{"compound": "decomposition step of surface-bound cyclic CH2CH2CH2CH2CHCH to cyclic CH2CH2CH2CHCHCH plus adsorbed H on Mo(111)", "method": "harmonic transition-state theory on r2SCAN+rVV10//rev-vdW-DF2", "remark": "the same calculation in rev-vdW-DF2 missed its lab check on barriers", "base-10 logarithm of the forward reaction rate constant in s⁻¹ at 200 °C": 10.9, "base-10 logarithm of the forward reaction rate constant in s⁻¹ at 300 °C": 11.4, "base-10 logarithm of the forward reaction rate constant in s⁻¹ at 400 °C": 11.7, "300 °C reverse rate constant per site at unit coverages, log10(k/s⁻¹)": 7.0, "log10 of the fraction of gas-phase collisions with the surface that lead to reaction at 300 °C": 0.0}
{"compound": "the reaction IrCl(CO)3* → IrCl(CO)2* + CO* on Ir(111)", "method": "harmonic transition-state theory on optB88-vdW//rev-vdW-DF2", "remark": "the same calculation in rev-vdW-DF2 missed its lab check on barriers; it probably has a faster way to split", "base-10 logarithm of the forward reaction rate constant in s⁻¹ at 200 °C": 12.4, "base-10 logarithm of the forward reaction rate constant in s⁻¹ at 300 °C": 12.4, "base-10 logarithm of the forward reaction rate constant in s⁻¹ at 400 °C": 12.4, "300 °C reverse rate constant per site at unit coverages, log10(k/s⁻¹)": 6.9, "log10 of the fraction of gas-phase collisions with the surface that lead to reaction at 300 °C": 0.0}
{"compound": "reaction Rh(CH2CHCHCH2)(Cp)* → Rh(Cp)* + CH2CHCHCH2* on Rh(211)", "method": "harmonic transition-state theory on optB88-vdW//rev-vdW-DF2", "remark": "the same calculation in rev-vdW-DF2 missed its lab check on barriers; DFT didn't follow the whole path", "base-10 logarithm of the forward reaction rate constant in s⁻¹ at 200 °C": 12.3, "base-10 logarithm of the forward reaction rate constant in s⁻¹ at 300 °C": 12.4, "base-10 logarithm of the forward reaction rate constant in s⁻¹ at 400 °C": 12.5, "300 °C reverse rate constant per site at unit coverages, log10(k/s⁻¹)": 1.0, "log10 of the fraction of gas-phase collisions with the surface that lead to reaction at 300 °C": 0.0}
{"compound": "Ni(CO)3* → Ni(CO)2* + CO* on Al/Ni-terminated NiAl(110)", "method": "harmonic transition-state theory on r2SCAN+rVV10//rev-vdW-DF2", "remark": "the same calculation in rev-vdW-DF2 missed its lab check on barriers", "base-10 logarithm of the forward reaction rate constant in s⁻¹ at 200 °C": 9.7, "base-10 logarithm of the forward reaction rate constant in s⁻¹ at 300 °C": 10.2, "base-10 logarithm of the forward reaction rate constant in s⁻¹ at 400 °C": 10.6, "300 °C reverse rate constant per site at unit coverages, log10(k/s⁻¹)": 9.7}
{"compound": "the reaction IrH(PF3)* → IrH* + PF3* on Si-terminated IrSi(011) (axes b < a < c)", "method": "harmonic transition-state theory on optB88-vdW//rev-vdW-DF2", "remark": "the same calculation in rev-vdW-DF2 missed its lab check on barriers; a much lower path may exist; only an estimate, as no saddle converged", "base-10 logarithm of the forward reaction rate constant in s⁻¹ at 200 °C": -7.2, "base-10 logarithm of the forward reaction rate constant in s⁻¹ at 300 °C": -3.8, "base-10 logarithm of the forward reaction rate constant in s⁻¹ at 400 °C": -1.3, "300 °C reverse rate constant per site at unit coverages, log10(k/s⁻¹)": 5.1}
{"compound": "the reaction Ru(PF3)4* → Ru(PF3)3* + PF3* on Ru(0001)", "method": "harmonic transition-state theory on r2SCAN+rVV10//rev-vdW-DF2", "remark": "the same calculation in rev-vdW-DF2 missed its lab check on barriers; the saddle has no imaginary mode on a rigid slab", "base-10 logarithm of the forward reaction rate constant in s⁻¹ at 200 °C": 12.0, "base-10 logarithm of the forward reaction rate constant in s⁻¹ at 300 °C": 12.1, "base-10 logarithm of the forward reaction rate constant in s⁻¹ at 400 °C": 12.1, "300 °C reverse rate constant per site at unit coverages, log10(k/s⁻¹)": 0.4}
{"compound": "Al(CH3CH(CH2)CH3)2I* decomposition to Al(CH3CH(CH2)CH3)2* + I* on the Al termination of Al3Ta(110)", "method": "harmonic transition-state theory on optB88-vdW//rev-vdW-DF2", "remark": "the same calculation in rev-vdW-DF2 missed its lab check on barriers; a lower path, on which other bonds change too, may exist", "base-10 logarithm of the forward reaction rate constant in s⁻¹ at 200 °C": 7.4, "base-10 logarithm of the forward reaction rate constant in s⁻¹ at 300 °C": 8.4, "base-10 logarithm of the forward reaction rate constant in s⁻¹ at 400 °C": 9.1, "300 °C reverse rate constant per site at unit coverages, log10(k/s⁻¹)": 7.7, "log10 of the fraction of gas-phase collisions with the surface that lead to reaction at 300 °C": 0.0}
{"compound": "cyclo[CH(SiI3)CHCHCHCH]* → cyclo[CH(SiI2)CHCHCHCH]* + I* on Si-terminated C54-TiSi2(111)", "method": "harmonic transition-state theory on optB88-vdW//rev-vdW-DF2", "remark": "the same calculation in rev-vdW-DF2 missed its lab check on barriers; the barrier may be too low, as DFT didn't follow the whole path", "base-10 logarithm of the forward reaction rate constant in s⁻¹ at 200 °C": 7.0, "base-10 logarithm of the forward reaction rate constant in s⁻¹ at 300 °C": 8.3, "base-10 logarithm of the forward reaction rate constant in s⁻¹ at 400 °C": 9.2, "300 °C reverse rate constant per site at unit coverages, log10(k/s⁻¹)": -1.4, "log10 of the fraction of gas-phase collisions with the surface that lead to reaction at 300 °C": -2.0}
{"compound": "elementary step CH3CH(CH2)NC(CH3)NCH(CH3)CH3* + * → CH3CH(CH3)NC(CH3)NC(CH2)CH3* + H* on θ-CuAl2(001) with Al termination", "method": "harmonic transition-state theory on optB88-vdW//rev-vdW-DF2", "remark": "the same calculation in rev-vdW-DF2 missed its lab check on barriers", "base-10 logarithm of the forward reaction rate constant in s⁻¹ at 200 °C": 3.8, "base-10 logarithm of the forward reaction rate constant in s⁻¹ at 300 °C": 5.4, "base-10 logarithm of the forward reaction rate constant in s⁻¹ at 400 °C": 6.6, "300 °C reverse rate constant per site at unit coverages, log10(k/s⁻¹)": 6.9}
{"compound": "the reaction CF* → C* + F* on Cu(111)", "method": "harmonic transition-state theory on rev-vdW-DF2", "remark": "this method missed its lab check on barriers", "base-10 logarithm of the forward reaction rate constant in s⁻¹ at 200 °C": -4.8, "base-10 logarithm of the forward reaction rate constant in s⁻¹ at 300 °C": -1.6, "base-10 logarithm of the forward reaction rate constant in s⁻¹ at 400 °C": 0.6, "300 °C reverse rate constant per site at unit coverages, log10(k/s⁻¹)": 3.9}
{"compound": "CH3CC* dissociation to CH2CC* + H* on Si-terminated RhSi(011), a MnP-type structure indexed with b < a < c", "method": "harmonic transition-state theory on RPBE//rev-vdW-DF2", "base-10 logarithm of the forward reaction rate constant in s⁻¹ at 200 °C": -5.9, "base-10 logarithm of the forward reaction rate constant in s⁻¹ at 300 °C": -2.6, "base-10 logarithm of the forward reaction rate constant in s⁻¹ at 400 °C": -0.3, "300 °C reverse rate constant per site at unit coverages, log10(k/s⁻¹)": 5.5}
{"compound": "elementary step CNH2* → NH2* + C* on RuAl(100) with Al termination", "method": "harmonic transition-state theory on rev-vdW-DF2", "remark": "this method missed its lab check on barriers", "base-10 logarithm of the forward reaction rate constant in s⁻¹ at 200 °C": 7.2, "base-10 logarithm of the forward reaction rate constant in s⁻¹ at 300 °C": 8.4, "base-10 logarithm of the forward reaction rate constant in s⁻¹ at 400 °C": 9.2, "300 °C reverse rate constant per site at unit coverages, log10(k/s⁻¹)": 0.8}
{"compound": "the reaction Al(Me-amd)(C2H5)* → Al(C2H5)* + Me-amd* on Al/Sc-terminated Al3Sc(111)", "system": "Me-amd: N,N'-dimethylacetamidinate", "method": "harmonic transition-state theory on r2SCAN+rVV10//rev-vdW-DF2", "remark": "the same calculation in rev-vdW-DF2 missed its lab check on barriers; DFT didn't follow the whole path", "base-10 logarithm of the forward reaction rate constant in s⁻¹ at 200 °C": 8.0, "base-10 logarithm of the forward reaction rate constant in s⁻¹ at 300 °C": 8.7, "base-10 logarithm of the forward reaction rate constant in s⁻¹ at 400 °C": 9.2, "300 °C reverse rate constant per site at unit coverages, log10(k/s⁻¹)": 8.9}
{"compound": "the reaction TiCpNCl* → TiNCl* + (Cp)* on N/Ti-terminated TiN(100)", "method": "harmonic transition-state theory on optB88-vdW//rev-vdW-DF2", "remark": "the same calculation in rev-vdW-DF2 missed its lab check on barriers; DFT didn't follow the whole path", "base-10 logarithm of the forward reaction rate constant in s⁻¹ at 200 °C": 0.2, "base-10 logarithm of the forward reaction rate constant in s⁻¹ at 300 °C": 2.5, "base-10 logarithm of the forward reaction rate constant in s⁻¹ at 400 °C": 4.1, "300 °C reverse rate constant per site at unit coverages, log10(k/s⁻¹)": 11.9}
{"compound": "H loss from adsorbed Mo(NH2)(CO)2 to give Mo(NH)(CO)2* and H* on β-Mo2N(001) with Mo/N termination", "method": "harmonic transition-state theory on RPBE//rev-vdW-DF2", "remark": "the surface itself rearranges", "base-10 logarithm of the forward reaction rate constant in s⁻¹ at 200 °C": -10.8, "base-10 logarithm of the forward reaction rate constant in s⁻¹ at 300 °C": -6.7, "base-10 logarithm of the forward reaction rate constant in s⁻¹ at 400 °C": -3.8}
{"compound": "surface reaction NH3* + Br* → NH2* + HBr* on the Al-terminated Al3Ti(110) surface", "method": "harmonic transition-state theory on r2SCAN+rVV10//rev-vdW-DF2", "remark": "the same calculation in rev-vdW-DF2 missed its lab check on barriers; a lower path, on which other bonds change too, may exist; a lower minimum lies just before the saddle", "log10 of the forward rate constant in site⁻¹ s⁻¹ at 200 °C and unit coverages": -3.1, "log10 of the forward rate constant in site⁻¹ s⁻¹ at 300 °C and unit coverages": -0.5, "log10 of the forward rate constant in site⁻¹ s⁻¹ at 400 °C and unit coverages": 1.3}
{"compound": "reaction CoCp(CO)2* → Co(cyclo[CCHCHCHCH])(CO)2* + H* on Co/Si-terminated CoSi(100)", "method": "harmonic transition-state theory on RPBE//rev-vdW-DF2", "base-10 logarithm of the forward reaction rate constant in s⁻¹ at 200 °C": 10.4, "base-10 logarithm of the forward reaction rate constant in s⁻¹ at 300 °C": 10.8, "base-10 logarithm of the forward reaction rate constant in s⁻¹ at 400 °C": 11.1, "300 °C reverse rate constant per site at unit coverages, log10(k/s⁻¹)": 9.1, "log10 of the fraction of gas-phase collisions with the surface that lead to reaction at 300 °C": -1.1}
{"compound": "dissociation of adsorbed CH2C(C)CHCHC to adsorbed CHCHC and CH2CC on Sc/Si-terminated ScSi(010) (c < a < b setting)", "method": "harmonic transition-state theory on rev-vdW-DF2", "remark": "this method missed its lab check on barriers", "base-10 logarithm of the forward reaction rate constant in s⁻¹ at 200 °C": -0.4, "base-10 logarithm of the forward reaction rate constant in s⁻¹ at 300 °C": 2.0, "base-10 logarithm of the forward reaction rate constant in s⁻¹ at 400 °C": 3.7, "300 °C reverse rate constant per site at unit coverages, log10(k/s⁻¹)": 3.5}
{"compound": "SiI(ads) → I(ads) + Si(ads) on NiSi(111) (Ni/Si termination)", "method": "harmonic transition-state theory on RPBE//rev-vdW-DF2", "base-10 logarithm of the forward reaction rate constant in s⁻¹ at 200 °C": 8.0, "base-10 logarithm of the forward reaction rate constant in s⁻¹ at 300 °C": 8.8, "base-10 logarithm of the forward reaction rate constant in s⁻¹ at 400 °C": 9.3, "300 °C reverse rate constant per site at unit coverages, log10(k/s⁻¹)": 6.0}
{"compound": "dissociation of cyclo[C(CH2CH3)(SiH3)CHCHCHCH]* into cyclo[C(CH2CH3)(SiH2)CHCHCHCH]* and H* on the Ni-terminated (100) slab of δ-Ni2Si (b < a < c)", "method": "harmonic transition-state theory on RPBE//rev-vdW-DF2", "remark": "it probably has a faster way to split", "base-10 logarithm of the forward reaction rate constant in s⁻¹ at 200 °C": 13.0, "base-10 logarithm of the forward reaction rate constant in s⁻¹ at 300 °C": 13.1, "base-10 logarithm of the forward reaction rate constant in s⁻¹ at 400 °C": 13.1, "300 °C reverse rate constant per site at unit coverages, log10(k/s⁻¹)": 11.6, "log10 of the fraction of gas-phase collisions with the surface that lead to reaction at 300 °C": 0.0}
{"compound": "C2H4* → 2 CH2* on the Si-terminated TiSi(210) surface (b < c < a)", "method": "harmonic transition-state theory on rev-vdW-DF2", "remark": "this method missed its lab check on barriers", "base-10 logarithm of the forward reaction rate constant in s⁻¹ at 200 °C": 1.9, "base-10 logarithm of the forward reaction rate constant in s⁻¹ at 300 °C": 3.8, "base-10 logarithm of the forward reaction rate constant in s⁻¹ at 400 °C": 5.2, "300 °C reverse rate constant per site at unit coverages, log10(k/s⁻¹)": 0.3, "log10 of the fraction of gas-phase collisions with the surface that lead to reaction at 300 °C": -6.2}
{"compound": "Al–N(CH3)3 bond cleavage, Al(N(CH3)3)* → Al* + N(CH3)3*, on Al/Rh-terminated RhAl (110)", "method": "harmonic transition-state theory on r2SCAN+rVV10//rev-vdW-DF2", "remark": "the same calculation in rev-vdW-DF2 missed its lab check on barriers", "base-10 logarithm of the forward reaction rate constant in s⁻¹ at 200 °C": 0.2, "base-10 logarithm of the forward reaction rate constant in s⁻¹ at 300 °C": 2.5, "base-10 logarithm of the forward reaction rate constant in s⁻¹ at 400 °C": 4.1, "300 °C reverse rate constant per site at unit coverages, log10(k/s⁻¹)": 8.1}
{"compound": "the reaction SiH3OH* → SiH2OH* + H* on W(110)", "method": "harmonic transition-state theory on r2SCAN+rVV10//rev-vdW-DF2", "remark": "the same calculation in rev-vdW-DF2 missed its lab check on barriers; it probably has a faster way to split", "base-10 logarithm of the forward reaction rate constant in s⁻¹ at 200 °C": 12.9, "base-10 logarithm of the forward reaction rate constant in s⁻¹ at 300 °C": 12.9, "base-10 logarithm of the forward reaction rate constant in s⁻¹ at 400 °C": 13.0, "300 °C reverse rate constant per site at unit coverages, log10(k/s⁻¹)": 9.1, "log10 of the fraction of gas-phase collisions with the surface that lead to reaction at 300 °C": 0.0}
{"compound": "formation of iPr-amd* and BH2* from BH2N(C(CH3)(NCH(CH3)2))(CH(CH3)2)* on the (0001) surface of cobalt", "system": "iPr-amd: N,N'-diisopropylacetamidinate", "method": "harmonic transition-state theory on RPBE//rev-vdW-DF2", "remark": "the reactant is unbound in this method, so this means little", "base-10 logarithm of the forward reaction rate constant in s⁻¹ at 200 °C": 2.9, "base-10 logarithm of the forward reaction rate constant in s⁻¹ at 300 °C": 4.7, "base-10 logarithm of the forward reaction rate constant in s⁻¹ at 400 °C": 6.1}